{"formula": "RbBe4B3O9", "sg": "Pnma, no. 62", "xc": "r2SCAN", "splitting of the top two valence bands [eV]": 0.00}
{"formula": "IrFeAcO6", "sg": "P312, no. 149", "xc": "r²SCAN+U", "me* [m₀]": 1.10}
{"formula": "Pt3NiCa2Ge4", "sg": "P-4m2, no. 115", "xc": "r2SCAN", "Ca 3d partial density of states at the Fermi level per eV per Ca atom": 0.34, "Ni 3d partial density of states at the Fermi level per eV per Ni atom": 0.77, "Pt 5d partial density of states at the Fermi level per eV per Pt atom": 0.31, "Ge 4s partial density of states at the Fermi level per eV per Ge atom": 0.050, "Ge 4p partial density of states at the Fermi level per eV per Ge atom": 0.41}
{"formula": "ZnDy2S4", "sg": "Pnma, no. 62", "xc": "HSE06", "remark": "4f levels left out", "calculated minimum direct band gap [eV]": 3.32}
{"formula": "ZnF3", "sg": "Pm-3m, no. 221", "xc": "r2SCAN", "⟨q_Bader⟩(Zn) [e]": 1.80, "⟨q_Bader⟩(F) [e]": -0.60}
{"formula": "ZnPdSc2", "sg": "Fm-3m, no. 225", "xc": "r2SCAN", "reflectivity at 450 nm [%]": 31, "reflectivity at 550 nm [%]": 28, "reflectivity at 633 nm [%]": 48, "reflectivity at 650 nm [%]": 51}
{"formula": "GaPb2NaBr6", "sg": "R3, no. 146", "xc": "r²SCAN+rVV10", "Pb 6s orbital occupancy per atom": 2.0, "Pb 6s-band center vs. VBM (occupied states) [eV]": -7.06, "Pb 6p orbital occupancy per atom": 1.3, "Ga 4s orbital occupancy per atom": 2.0, "Ga 4s-band center vs. VBM (occupied states) [eV]": -2.90, "Ga 4p orbital occupancy per atom": 0.9}
{"formula": "CrF3·2H2O", "sg": "P2_1/c, no. 14", "xc": "r²SCAN+U+rVV10", "m*_DOS (electrons) [m₀]": 7.9, "CB effective density of states at room temperature [per cm³]": 5.5e+20, "ΔE to next CB (same spin) [eV]": 0.01, "mh* [m₀]": 33, "hole DOS mass mdh [m₀]": 16, "300 K effective density of valence-band states NV [per cm³]": 1.6e+21}